HSE06 predicts that a Pt_{i} center in GaN (q = +1, S = 1/2, approximately C1 symmetry) has an integrated spin density summed over all Ga sites of 0.00 electrons, an integrated spin density summed over all N sites of 0.66 electrons and an integrated spin density summed over all Pt sites of 0.34 electrons.